Computed values

Calculations on Sc2O2S (space group P-3m1) (-1.5% biaxial strain in the (0001) plane) with mBJ yield a calculated band gap Eg of 2.93 eV.
Calculations on CuAl2Se3Cl (space group Cm, No. 8) with hybrid DFT (HSE06) yield a calculated band gap Eg of 2.52 eV.